Simulation summary

compound  symmetry  theory  theoretical onset above band gap [eV]  onset of direct absorption at 10 per μm [eV]  direct absorption at 589 nm [per μm]  efficiency of an ideal solar cell 0.5 μm thick by direct absorption [%]
Ba₂SnTe₃  No. 164  r2SCAN+rVV10 shifted to the HSE06 gap  0.28  2.58  0.48  17.2
CuUBr₆  No. 5  r2SCAN+rVV10 shifted to the HSE06 gap  0.06  1.95  18  24.1